DFT results

| Formula | Symmetry | Method | Calculated least direct gap [eV] | Density [g/cm³] | Energy above competing phases [meV/atom] |
|---|---|---|---|---|---|
| magnesium uranium nitride Mg3UN4 | No. 13 | DFT-HSE06 | 2.88 | 6.63 | 57 |